DFT results

Compound	Space group	Case	Method	Surface formation energy [J/m2]
TiTa2Si2	P4/mbm	(100)-oriented surface, 6.6 Å film	r2SCAN meta-GGA	3.02